DFT results

* wurtzite GaN alloyed with B at 6.25% of the cation sites, zero stress, single Ga45B3N48 SQS, monodomain state: DFT-r2SCAN (remark: the same calculation in r2SCAN+rVV10 missed its lab check) d33 2.0 pm/V, d31 -1.1 pm/V, d15 -2.3 pm/V, clamped-film piezoelectric coefficient d33,f along c 1.51 pm/V
* the reaction MoH2Cp2* → MoH2(Cp)* + (Cp)* on Mo(110) precovered with 1.7 (Cp) per nm², 1.75 nm² cell: optB88-vdW//rev-vdW-DF2 (remark: the same calculation in rev-vdW-DF2 missed its lab check on clean surfaces' barriers; the barrier may be far too high, as the path may not begin at the reactant's lowest pose; the clean surface was searched harder than the layer; the clean surface's value is doubtful) transition-state energy relative to that on the clean surface, both referenced to the gas phase 1.11 eV
* CO* → C* + O* on N/Ti-terminated TiN(100): harmonic transition-state theory on optB88-vdW//rev-vdW-DF2 (remark: the same calculation in rev-vdW-DF2 missed its lab check on barriers) log10 of the forward rate coefficient in s⁻¹ at 200 °C -5.2, log10 of the forward rate coefficient in s⁻¹ at 300 °C -2.3, log10 of the forward rate coefficient in s⁻¹ at 400 °C -0.2, log₁₀(k_−1/s⁻¹), reverse step, per site with θ = 1 for each reacting adsorbate, T = 300 °C 3.5, log10 of the reaction probability per gas-surface collision at 300 °C -10.3
* amorphous 1:2:1 indium-gallium-zinc oxide, Zn atom (neighbours O at 1.91, 1.93 and 1.94 Å; nearest metal Ga at 2.79 Å; 1.96 Å from the defect) at an O vacancy (charge +1; the missing O was bonded to 1 In, 2 Ga and 1 Zn; nearest metals Ga at 1.9 Å, Zn at 2.0 Å, In at 2.3 Å, Ga at 2.5 Å and Ga at 3.1 Å): DFT-r2SCAN (remark: not checked against measurements; a learned potential made the glass; the isotropic part lacks core polarization; this form is never the stable one in HSE06) ⁶⁷Zn isotropic hyperfine parameter A_iso 72.9 MHz, smallest-magnitude ⁶⁷Zn A-tensor principal component 64.1 MHz, principal ⁶⁷Zn HFCC (middle in magnitude) 64.8 MHz, largest-magnitude principal value of the ⁶⁷Zn hyperfine tensor 89.6 MHz
* gaseous ZnH(tBu)⁻, doublet, anion of: (tert-butyl)hydridozinc: ωB97X-D3(BJ) (remark: the ion is at best metastable) net Hirshfeld charge on the Zn atom -0.16 e, Hirshfeld partial charge on the terminal hydrogen bound to the central zinc -0.27 e, t-butyl Hirshfeld charge -0.57 e, Hirshfeld spin population on the Zn atom 0.73, Hirshfeld ρs of the terminal H at the central Zn 0.07, Hirshfeld spin population on the tert-butyl ligand 0.20
* strontium-doped Zn0.67Mg0.33O, hexagonal BN-like polymorph with planarity enforced, 8.33% cation-site doping, fully relaxed, single Zn28Mg16Sr4O48 SQS: DFT (LDA) (remark: not checked against measurements) cell length a 3.467 angstrom, lattice parameter c 4.382 angstrom
* Ru(0001), with a quarter layer of O in hcp hollows (2×2), C atom (bonded to 2 H and O, and to Ru of the surface) of intact adsorbed HCHO, coverage 0.99 per nm²: r²SCAN ΔSCF on r²SCAN+rVV10 geometries (remark: not checked against measurements) C 1s core-level shift with respect to gaseous HCHO (its C bound to 2 H and O) after addition of the adsorbate-free surface work function -5.45 eV, initial-state part of the C 1s shift (relative to C bonded to 2 H and O in gaseous HCHO, after adding the adsorbate-free surface's work function) -0.87 eV, final-state (screening) part of the C 1s shift (relative to C bonded to 2 H and O in gaseous HCHO, after adding the adsorbate-free surface's work function) -4.58 eV
* tetragonal rutile tin(IV) oxide, N substituting for O (N_O), zero charge, 1 unpaired e⁻, directional avg.: PBEsol (partly with r²SCAN force constants) + T-matrix and Boltzmann transport (remark: the same calculation in r2SCAN missed its lab check; leaves out scattering by the defect's spin or reorientation) κ_lat(300 K) at a defect concentration of 1×10¹⁷ cm⁻³ 38.4 W/m-K, lattice thermal conductivity (LTC) with 1 × 10^18 defects/cm^3 at T = 300 K 38.4 W/m-K, kL (300 K, defect conc. 1e19 cm⁻³) 38.2 W/m-K, phonon thermal conductivity at 300 K and a defect density of 1 × 10²⁰ cm⁻³ 36.7 W/m-K, kL (300 K, defect conc. 1e21 cm⁻³) 28.1 W/m-K
* reaction CCCCC* → CCCC* + C* on the Si-terminated tetragonal WSi2(112) surface: harmonic transition-state theory on rev-vdW-DF2 (remark: this method missed its lab check on barriers; the surface itself rearranges; the saddle has no imaginary mode on a rigid slab) log10 of the forward rate coefficient in s⁻¹ at 200 °C -4.8, log10 of the forward rate coefficient in s⁻¹ at 300 °C -1.6, log10 of the forward rate coefficient in s⁻¹ at 400 °C 0.7, log₁₀(k_−1/s⁻¹), reverse step, per site with θ = 1 for each reacting adsorbate, T = 300 °C 5.7
* non-crystalline SiO2 carrying 4.1 OH per nm² of surface, C atom (bonded to 3 H and In; C-In 2.18 Å; one of 2 alike) of intact adsorbed InMe3, coverage 0.69 × 10¹⁴ cm⁻²: r²SCAN ΔSCF on r²SCAN+rVV10 geometries (remark: its lab check passed, but had no case like this; one small patch, and a learned potential made the glass; the surface is metastable, as it has a lower form) binding energy Eb of the carbon 1s level with respect to the vacuum level of the surface without adsorbates (calibrated to one measured line) 289.01 eV
* (0001)-oriented AlN with NH2 (θ = 0.75) and NH3 (θ = 0.25) on separate top Al atoms, after Cl-for-NH2 substitution at an areal density of 9.0 × 10¹⁴ cm⁻², surface unit cell of 1.00 nm²: HSE06//r²SCAN+rVV10 (remark: the polar slab has an unscreened field) E_VBM − E_vac for the upper half of the slab -6.89 eV
* Sr + Cd system (two neutral atoms in free space), sign convention: + for a positive Cd end, state: lowest found: scalar-relativistic r²SCAN permanent dipole moment (PDM) at R = 3.5 Å 0.02 D
* gas-phase ion-pair formation e⁻ + SnMe3(acac) → SnMe3⁺ + acac⁻ + e⁻, acac: acetylacetonato: B2GP-PLYP-D3(BJ)//ωB97X-D3(BJ) (remark: not checked against measurements) thermochemical threshold at 0 K 6.87 eV
* gaseous TaMe4⁺, singlet, cation of: tetramethyltantalum: ωB97X-D3(BJ) E_ZPE 3.761 eV
* hydroxylated m-HfO2(-111) (2.3 terminal OH nm⁻², 2.3 bridging OH nm⁻²), reaction O-H* + WF6 → O-WF5* + HF (first ligand exchange), surface cell area 1.31 nm²: rev-vdW-DF2//r²SCAN+rVV10 (remark: not checked against measurements; other bonds change too) precursor-state adsorption energy before reaction (negative = bound) -2.05 eV, reaction energy with both reactants and products at infinite separation -1.65 eV, energy change from separated reactants to products still adsorbed on the surface -1.58 eV
* aqueous cleavage of the Si-C bond of Si(OH)3-CH2SiH3 (a cluster model of SiC or SiCO) by water (helped by ethylenediamine), 3 additional explicit water molecules, 1 M etchant, associative mechanism: ωB97M-V/SMD//B3LYP-D4 (remark: this method missed its lab check) gas-phase electronic term ΔE‡_gas of the Gibbs energy of activation at 25 °C 53.2 kJ mol⁻¹, implicit-solvent correction to the activation free energy at 25 °C -1.6 kJ mol⁻¹, vibrational zero-point term in the activation Gibbs energy at T = 25 °C 10.5 kJ mol⁻¹, thermal enthalpy correction to ΔG‡ (excluding ZPE) at 25 °C -2.3 kJ mol⁻¹, entropy correction (-TΔS) to the Gibbs activation energy at 25 °C 58.0 kJ mol⁻¹
* amorphous 1:4:1 indium-gallium-zinc oxide, O atom (neighbours Ga at 1.88 Å (which has 4 O), Ga at 1.88 Å (4 O), In at 2.16 Å (5 O); 2.19 Å from the defect) at an O vacancy (charge +1; the missing O was bonded to 1 In and 2 Ga; nearest metals Ga at 1.8 Å, Ga at 1.9 Å, In at 2.2 Å, Ga at 3.0 Å and Ga at 3.2 Å): LAK on r²SCAN geometries (remark: a learned potential made the glass; this form is never the stable one in HSE06) spin-up minus spin-down s-electron count in the atomic PAW sphere 0.008 electrons, spin-up minus spin-down p occupancy of the atom's PAW sphere 0.098 electrons
* dissociative electron attachment to gas-phase TiHF2 yielding H⁻ and TiF2: PBE0-D3(BJ)//ωB97X-D3(BJ) (remark: not checked against measurements) thermochemical threshold at 0 K 2.07 eV
* hydroxylated α-Al2O3(0001) surface (15.3 bridging OH nm⁻²), reaction OH* + aniline → NHPh* + H2O (surface group's replacement), surface cell area 1.37 nm²: r²SCAN+rVV10 (remark: not checked against measurements) precursor-state adsorption energy before reaction (negative = bound) -0.72 eV, energy change from the separated reactants to the separated products, at the energetically preferred site found 0.76 eV
* Y single atom + V_Se(top) + V_Se(bottom), same column, in free-standing 1H-MoSe2 monolayer, adsorption configuration, supercell of 79 atoms excluding the adatom: HSE06+rVV10 on r²SCAN+rVV10 geometries HOMO energy relative to the vacuum level on the atom's side -4.88 eV, lowest unoccupied molecular orbital (LUMO) energy with respect to the vacuum on the atom's side of the sheet -3.82 eV
* *WO2Cl2 + *B → *WO2Cl + *BCl on W(110): harmonic transition-state theory on RPBE//rev-vdW-DF2 log₁₀(k_−1/s⁻¹), reverse step, per site with θ = 1 for each reacting adsorbate, T = 300 °C 5.5
* gas-phase reaction GeF3(OH) → GeF3 + OH: CCSD(T)//PBE0-D3(BJ) (remark: not checked against measurements) bond dissociation enthalpy at 298 K 444.9 kJ mol⁻¹
* anatase TiO2(101) without adsorbates, etch step CF4(g) → CF3 (on 1 O) + F (on 1 Ti) (CF4 breaking its C-F bond), surface unit cell of 1.16 nm²: transition-state theory on r²SCAN+rVV10 (remark: not checked against measurements) lg(r/s⁻¹) per free surface site at 25 °C, starting from the gas at a pressure of 1 Torr -33.0, lg(r/s⁻¹) per free surface site at 250 °C, starting from the gas at a pressure of 1 Torr -17.8, lg(r/s⁻¹) per free surface site at 600 °C, starting from the gas at a pressure of 1 Torr -9.5, log10 of the unimolecular rate constant in s⁻¹ at 25 °C, adsorbed state to transition state -27.3, log10 of the unimolecular rate constant in s⁻¹ at 250 °C, adsorbed state to transition state -10.3, log10 of the unimolecular rate constant in s⁻¹ at 600 °C, adsorbed state to transition state -1.3
* Mn + Au system (two neutral atoms in free space), lowest electronic state found, relative to the separated-atom limit: scalar-relativistic Hartree-Fock (remark: not checked against measurements) interaction energy at a separation of 0.3 Å 10841.5 eV, interaction energy at a separation of 0.35 Å 7193.7 eV, interaction energy at a separation of 0.4 Å 4883.3 eV, interaction energy at a separation of 0.45 Å 3429.4 eV, interaction energy at a separation of 0.5 Å 2477.7 eV, interaction energy at a separation of 0.6 Å 1350.5 eV
* diamond-cubic Ge (Fd-3m), interstitial Cu, charge +1, no free-carrier scattering, 1e20 defects/cm³: HSE06 (partly with r²SCAN force constants) + T-matrix and Boltzmann transport (remark: the same calculation in r2SCAN missed its lab check on dopants that give free carriers; rough, as an atom is too loosely held to be harmonic; rough, as it relaxed to another structure than r2SCAN's; that move may be an artifact of one k-point) κ_lat at 300 K with defect-induced IFC changes alone (defect mass set to zero) 46.9 W/m-K
* F⁻ formation from gaseous NbF2 by electron-induced ion-pair dissociation, leaving NbF⁺: B2GP-PLYP-D3(BJ)//ωB97X-D3(BJ) (remark: not checked against measurements; an electronic state is unsure) thermochemical threshold at 0 K 10.63 eV
* the gas-phase dissociation IF → I + F: PBE0-D3(BJ)//ωB97X-D3(BJ) (remark: not checked against measurements) energy required to break the bond at T = 0 K 2.62 eV
* the gas-phase silylation TiCl4 + SiHCl3 → Ti(SiCl3)Cl3 + HCl: PBE0-D3(BJ)//ωB97X-D3(BJ) (remark: not checked against measurements) ΔrH(298 K) 146.9 kJ mol⁻¹
* F on O's site in amorphous In-Ga-Zn oxide (In:Ga:Zn = 4:2:3), at an O site originally bonded to In at 2.09 Å, In at 2.19 Å, In at 2.24 Å, In at 2.28 Å, Fermi level at the conduction band minimum, against ½F2 and ½O2: DFT-r2SCAN (remark: a learned potential made the glass; not checked against measurements; one site in one model) E_f (q = +1) -1.69 eV
* amorphous InGaZnO4 of low density (4.75 g/cm³), O atom (bonded to 1 In and 2 Ga; 3.08 Å from the defect) at an O vacancy (charge 0; the missing O was bonded to 1 Ga and 2 Zn; nearest metals Ga at 1.5 Å, Zn at 1.7 Å, Zn at 2.8 Å, In at 3.1 Å and Ga at 3.6 Å): HSE06 on r²SCAN geometries (remark: such values missed their lab check; a learned potential made the glass; the sign means little, as η is near 1) ¹⁷O quadrupole coupling constant (C_Q) 3.82 MHz
* Si–O bond cleavage in Si(OH)F2-OSi(OH)3 (SiO2 cluster model) by HF2⁻ and NH4⁺ in aqueous solution, 3 additional explicit water molecules, 1 M preassociated etchant, associative pathway: LC-ωPBE-D3(BJ)/SMD//B3LYP-D4 (remark: this method missed its lab check) ΔG(isolated reactants → Si–O cleavage TS4) at 25 °C 13.2 kJ mol⁻¹, Gibbs energy ΔG of the post-reactive complex relative to the reactants at infinite separation (25 °C) -10.7 kJ mol⁻¹
* the reaction Co(iPr-amd)2* + H* → Co(iPr-amd)* + HiPr-amd* on Co/Si-terminated CoSi(100), HiPr-amd: N,N'-diisopropylacetamidine, iPr-amd: N,N'-diisopropylacetamidinate: r²SCAN+rVV10//rev-vdW-DF2 (remark: this method puts whole depositions too far uphill; the energy of spin polarization is rev-vdW-DF2's; close to its periodic image, so may depend on the cell's size; the slab's lower magnetic state isn't used) energy change of the surface reaction, each species adsorbed on its own -0.63 eV